Calculated properties

Formula; System; Method; Remark; Effective coordination number averaged over Ca sites; Average Ca bond length [Å]; Mean net atomic charge of Ca from Bader analysis [e]; Minimum Ca–oxygen vacancy separation [Å]; Average bond vector change in regions remote from the dopants [Å]
a free-standing (101) film of 6 cation layers cut from tetragonal (P42/nmc) HfO2; indexed on a 3.6 × 3.6 × 5.2 Å cell, bare, doped with 1 Ca for Hf and 1 O vacancy per 45 Å² cell, dopants in the middle layers; r2SCAN+rVV10; "not checked against measurements; the doped film is only metastable"; 7.6; 2.385; 1.60; 4.07; 0.13